Computed values

Cu2Al2TeS3 (C2), (001) surface, Cu-terminated, with Te beneath and, on the other side, S-terminated, with Al beneath
functional: r²SCAN
surface energy γ̄ (mean of top and bottom surfaces): 0.45 J/m^2
tensile surface stress averaged over both faces and all in-plane directions: 0.5 N/m

Sr5Si3 (I4/mcm), (112) surface, ending in 2 Sr over Sr and, on the other side, ending in Sr over 2 Sr
functional: r²SCAN
surface energy γ̄ (mean of top and bottom surfaces): 0.67 J/m^2
tensile surface stress averaged over both faces and all in-plane directions: 0.9 N/m

GdAu2Si2 (I4/mmm), (001) surface, terminated by 2 Au, with Si beneath and, on the other side, Si-terminated, with Gd beneath
functional: r²SCAN
surface energy γ̄ (mean of top and bottom surfaces): 1.35 J/m^2
tensile surface stress averaged over both faces and all in-plane directions: 1.4 N/m

YAl2 (Fd-3m), (100) surface, terminated by 2 Al, with Y beneath and, on the other side, Y-terminated, with 2 Al beneath
functional: r²SCAN
surface energy γ̄ (mean of top and bottom surfaces): 1.57 J/m^2
tensile surface stress averaged over both faces and all in-plane directions: 1.5 N/m

Cu2CdSnTe3S (Cm), (010) surface, Cu-terminated, with 2 Te beneath and, on the other side, CdSnTeS-terminated, with Cu beneath
functional: r²SCAN+rVV10
surface energy γ̄ (mean of top and bottom surfaces): 0.51 J/m^2
tensile surface stress averaged over both faces and all in-plane directions: 0.8 N/m

cubic HoH2, (100) surface, Ho-terminated, with 2 H beneath and, on the other side, terminated by 2 H, with Ho beneath
functional: r²SCAN
surface energy γ̄ (mean of top and bottom surfaces): 1.95 J/m^2
tensile surface stress averaged over both faces and all in-plane directions: 0.0 N/m

Sr4Zn3Al (Pmm2), (010) surface, ending in Sr2Zn2 over Sr2ZnAl and, on the other side, ending in Sr2ZnAl over Sr2Zn2
functional: r²SCAN
surface energy γ̄ (mean of top and bottom surfaces): 0.64 J/m^2
tensile surface stress averaged over both faces and all in-plane directions: 0.1 N/m

Hg4CdTeSe4 (I-4m2), (001) surface, terminated by half a layer of Hg, with Se and Cd beneath and, on the other side, terminated by half a layer of Hg, with Se, Hg and Te beneath
functional: r²SCAN+rVV10
surface energy γ̄ (mean of top and bottom surfaces): 0.26 J/m^2
tensile surface stress averaged over both faces and all in-plane directions: 0.2 N/m

Ag2CdSnSe2S2 (Fmm2), (113) surface, Ag-terminated, with S beneath and, on the other side, Se-terminated, with Sn beneath
functional: r²SCAN+rVV10
surface energy γ̄ (mean of top and bottom surfaces): 0.51 J/m^2
tensile surface stress averaged over both faces and all in-plane directions: 0.4 N/m

Co2Sn3Te3 (R-3), (01-12) surface, terminated by half a layer of Sn, with Te beneath and, on the other side, terminated by half a layer of Sn, with 2 Te beneath
functional: r²SCAN
surface energy γ̄ (mean of top and bottom surfaces): 0.92 J/m^2
tensile surface stress averaged over both faces and all in-plane directions: 0.2 N/m

Ca2ZnSi3 (Fmmm), (010) surface, terminated by 2 Ca, with ZnSi3 beneath and, on the other side, ZnSi3-terminated, with 2 Ca beneath
functional: r²SCAN
surface energy γ̄ (mean of top and bottom surfaces): 1.10 J/m^2
tensile surface stress averaged over both faces and all in-plane directions: 0.6 N/m

Sr3CaMn2O8 (P4mm), (001) surface, O-terminated, with Sr, MnO2 and Ca beneath and, on the other side, O-terminated, with Sr, MnO2 and Sr beneath
functional: r²SCAN+U
surface energy γ̄ (mean of top and bottom surfaces): 0.66 J/m^2
tensile surface stress averaged over both faces and all in-plane directions: 1.5 N/m

MnFeAl12 (Amm2), (100) surface, ending in 2 Al over Al and MnAl2 and, on the other side, ending in Al over FeAl2
functional: r²SCAN
surface energy γ̄ (mean of top and bottom surfaces): 1.46 J/m^2
tensile surface stress averaged over both faces and all in-plane directions: 1.7 N/m

Sr4Ti4O11 (Amm2), (111) surface, terminated by half a layer of Ti, with O beneath and, on the other side, terminated by half a layer of Ti, with Sr2O5, 2 Ti and Sr2O5 beneath
functional: r²SCAN
surface energy γ̄ (mean of top and bottom surfaces): 1.20 J/m^2
tensile surface stress averaged over both faces and all in-plane directions: -0.9 N/m

PtHg4 (Im-3m), (211) surface, terminated by 2 Hg, with PtHg2 beneath and, on the other side, PtHg2-terminated, with 2 Hg beneath
functional: r²SCAN
surface energy γ̄ (mean of top and bottom surfaces): 0.75 J/m^2
tensile surface stress averaged over both faces and all in-plane directions: 0.5 N/m

Zr3Fe2Si3 (Cmcm), (001) surface, Zr-terminated, with Fe beneath and, on the other side, ZrSi-terminated, with Zr beneath
functional: r²SCAN
surface energy γ̄ (mean of top and bottom surfaces): 2.19 J/m^2
tensile surface stress averaged over both faces and all in-plane directions: 1.1 N/m